Simulation summary

amorphous InGaZnO4 of low density (5.53 g/cm³), O atom (neighbours Zn at 1.96 Å (which has 4 O), Zn at 2.14 Å (4 O), In at 2.14 Å (6 O), In at 2.21 Å (3 O); 2.95 Å from the defect) at an O vacancy (charge 0; the missing O was bonded to 2 In and 1 Zn; nearest metals In at 1.6 Å, In at 1.9 Å, Zn at 3.4 Å, Zn at 3.4 Å and Zn at 3.5 Å) by HSE06 ΔSCF on r²SCAN geometries (remark: not checked against measurements; a learned potential made the glass) => core-electron binding energy shift ΔCEBE of O 1s from the O mean in the defect-free film -0.16 eV
amorphous 1:3:2 indium-gallium-zinc oxide, O atom (neighbours Ga at 1.84 Å (which has 3 O), Ga at 1.89 Å (4 O), Zn at 2.01 Å (4 O); 1.87 Å from the defect) at an O vacancy holding one H (charge -1; as H on metal; the missing O was bonded to 3 Ga; nearest metals Ga at 1.4 Å, In at 2.1 Å, Zn at 2.4 Å, Ga at 3.3 Å and Ga at 3.4 Å) by LAK ΔSCF on r²SCAN geometries (remark: not checked against measurements; a learned potential made the glass; metals trap two of the electrons, and in HSE06 such forms are almost never as stable as charge +1; without the cell's charged background, about 0.2 eV higher per unit of positive charge) => core-electron binding energy shift ΔCEBE of O 1s from the O mean in the defect-free film -0.53 eV
amorphous 1:1:4 indium-gallium-zinc oxide, O atom (neighbours Ga at 1.86 Å (which has 4 O), Ga at 1.91 Å (4 O), Zn at 2.06 Å (4 O)), defect-free, quenched sample 3 by LAK ΔSCF on r²SCAN geometries (remark: not checked against measurements; a learned potential made the glass) => core-electron binding energy shift ΔCEBE of O 1s from the O mean in the defect-free film 0.25 eV
SiO2 on Si(001) under 1.5% biaxial tension, O atom (bonded to 2 Si at 1.65 to 1.66 Å with an angle of 142°; 0.3 Å into the Si from the interface) in a stack by r²SCAN ΔSCF on HSE06 geometries (remark: atoms' shifts narrowly missed their lab check; one small model of the interface; includes this model's interface dipole) => O 1s CLS vs. mean BE inside a-SiO2 -1.35 eV
amorphous SiO2 on amorphous InGaZnO4 (model 2), O atom (bonded to 2 Si at 1.67 to 1.73 Å and 1 In at 2.26 Å; 5.1 Å from the defect's centre; 1.8 Å into the amorphous SiO2 from the interface) at an O vacancy (charge 0; 0.4 Å into the amorphous SiO2 from the interface) in a stack by r²SCAN ΔSCF on HSE06 geometries (remark: atoms' shifts narrowly missed their lab check; one small model of the interface; includes a wider rearrangement of the stack; includes this model's interface dipole) => oxygen 1s binding energy minus its average over the interior of the amorphous InGaZnO4 lacking the defect 2.32 eV
clean W(110), O atom (bonded to H and C, and to W of the surface) of intact adsorbed iPrOH, coverage 0.88 per nm² by PBEsol ΔSCF on r²SCAN+rVV10 geometries (remark: not checked against measurements) => core-level O 1s binding-energy shift (relative to O bonded to H and C in gaseous iPrOH, after adding the adsorbate-free surface's work function) -0.12 eV
Ru(0001)-(2×2) with 0.25 ML of O in hcp sites, O atom (bonded to C, and to Ru of the surface) of intact adsorbed CF3COOH, coverage 0.99 per nm² by RPBE ΔSCF on r²SCAN+rVV10 geometries (remark: not checked against measurements) => O 1s core-electron binding energy shift (ΔCEBE) relative to O bound to C in an isolated CF3COOH molecule once the adsorbate-free substrate's work function is added -2.06 eV
hydroxylated m-HfO2(-111) with terminal and bridging OH coverages of 2.3 and 2.3 nm⁻², O atom (bonded to Ru, and to Hf of the surface; one of 2 alike) of intact adsorbed RuO4, coverage 0.76 per nm² by PBEsol ΔSCF on r²SCAN+rVV10 geometries (remark: not checked against measurements; less sure, as electrons probably drifted into a level that the hole pulls down) => O 1s XPS chemical shift referenced to the O atom bonded to Ru in the free RuO4 molecule -3.69 eV
(001)-oriented monoclinic HfO2 between two (111)-oriented TiN electrodes, O atom (bonded to 4 Hf at 2.09 to 2.24 Å; 4.1 Å into the monoclinic HfO2(001) from the electrode's outer plane) in a stack by r²SCAN ΔSCF (remark: atoms' shifts narrowly missed their lab check; one small model of the interface; the shift's zero is unsure by a few tenths of an eV) => ΔE_B(O 1s) relative to the m-HfO2(001) average taken 3–5.5 Å from the metal electrode 0.34 eV
a-InZnO (In:Zn = 1:3), O atom (of a hydroxyl; neighbours Zn at 2.12 Å (which has 5 O), Zn at 2.14 Å (4 O), In at 2.25 Å (5 O); H at 0.972 Å; 0.97 Å from the defect) at an O vacancy holding two H (charge +2; as one H on metal and a hydroxyl; the missing O was bonded to 1 In and 3 Zn; nearest metals Zn at 2.0 Å, Zn at 2.3 Å, Zn at 2.4 Å, In at 2.4 Å and Zn at 3.2 Å) by LAK ΔSCF on r²SCAN geometries (remark: a learned potential made the glass; without the cell's charged background, about 0.2 eV higher per unit of positive charge) => core-electron binding energy shift ΔCEBE of O 1s from the O mean in the defect-free film 1.72 eV
amorphous In-Ga-Zn oxide (In:Ga:Zn = 3:1:2), O atom (of those within 4 Å) whose 1s level changes most at an O vacancy (charge +2) by HSE06 ΔSCF on r²SCAN geometries (remark: not checked against measurements; a learned potential made the glass; without the cell's charged background, about 0.2 eV higher per unit of positive charge; some sites include a lasting rearrangement of the glass) => average O 1s binding energy shift of 21 sites with respect to the O average in the defect-free film 0.40 eV, shift in O 1s core-electron binding energy (ΔCEBE) from the O average of the film without defects, minimum of 21 sites -0.46 eV, O 1s binding energy minus its mean over O atoms in the defect-free film, highest of 21 sites 1.27 eV, O 1s core-level shift (CLS) averaged over the 3 sites with 2 In, 1 Ga and 1 Zn as bonded neighbours, referenced to the mean O binding energy in the defect-free film 0.49 eV, ΔBE(O 1s) vs. the defect-free film's O mean, avg. of the 3 sites bonded to 2 In + 2 Zn 0.56 eV, average O 1s binding energy shift of the 3 O atoms coordinated by 3 In, with respect to the O average in the defect-free film -0.13 eV
amorphous 2:2:1 indium-gallium-zinc oxide, O atom (neighbours Ga at 1.83 Å (which has 4 O), In at 2.24 Å (6 O), In at 2.24 Å (6 O)), defect-free, quenched sample 2 by HSE06 ΔSCF on r²SCAN geometries (remark: not checked against measurements; a learned potential made the glass) => core-electron binding energy shift ΔCEBE of O 1s from the O mean in the defect-free film 0.02 eV
fluorinated wurtzite ZnO(10-10), with 11.9 F per nm², O atom (in ClMoO2; bonded to Mo, and to Zn of the surface) of reacted MoO2Cl2 (split into ClMoO2 (on F, O and Zn) and Cl (on Zn)), coverage 0.75 per nm² by HSE06 ΔSCF on r²SCAN+rVV10 geometries (remark: not checked against measurements; the surface is metastable, as it has a lower form; other products may be lower; less sure, as electrons probably drifted into a level that the hole pulls down) => O 1s XPS chemical shift referenced to the O atom bonded to Mo in the free MoO2Cl2 molecule -0.44 eV
nitrided SiO2 on the 4H-SiC{0001} faces, O atom (bonded to 1 H at 1.03 Å, 1 C at 1.57 Å and 1 Si at 1.79 Å; bonded to the added H; 0.7 Å into the amorphous SiO2 from the interface at the C face (000-1) of 4H-SiC) at interstitial H (charge +1; 0.8 Å into the amorphous SiO2 from the interface at the C face (000-1) of 4H-SiC) in a stack by PBEsol ΔSCF on HSE06 geometries (remark: atoms' shifts narrowly missed their lab check; one small model of the interface) => oxygen 1s binding energy minus its average over the interior of the amorphous SiO2 lacking the defect 2.35 eV, O 1s ΔBE (initial-state part, ref. mean BE inside a-SiO2 without the defect) 3.47 eV, O 1s final-state shift, referenced to the mean peak position in the interior of the pristine amorphous SiO2 -1.12 eV
α-cristobalite SiO2(101) with 4.9 Q³ silanols/nm², O atom (bonded to C and Al; accepting an H bond from O; one of 2 alike) of intact adsorbed Al(OiPr)3, coverage 0.61 per nm² by r²SCAN ΔSCF on r²SCAN+rVV10 geometries (remark: not checked against measurements) => core-level O 1s binding-energy shift (relative to O bonded to C and Al in gaseous Al(OiPr)3) -0.40 eV, initial-state part of the O 1s shift (relative to O bonded to C and Al in gaseous Al(OiPr)3) 0.28 eV, final-state (screening) part of the O 1s shift (relative to O bonded to C and Al in gaseous Al(OiPr)3) -0.68 eV
metal-insulator-metal stack (amorphous SiO2, Ru(0001) electrodes, O excess of 1.1 atoms/nm²), O atom (bonded to 2 Si at 1.61 to 1.62 Å with an angle of 146°; 2.5 Å from the defect's centre; 3.5 Å into the amorphous SiO2 from the electrode's outer plane) at F on O's site (2.4 Å into the amorphous SiO2 from the electrode's outer plane) in a stack by PBEsol ΔSCF on r²SCAN geometries (remark: atoms' shifts narrowly missed their lab check; one small model of the interface) => O 1s CLS vs. the same atom with the defect absent 0.60 eV, O 1s core-level shift in the initial-state approximation, with respect to the same atom in the absence of the defect 0.46 eV, final-state term of ΔE_B(O 1s) relative to the same atom in the defect-free model 0.14 eV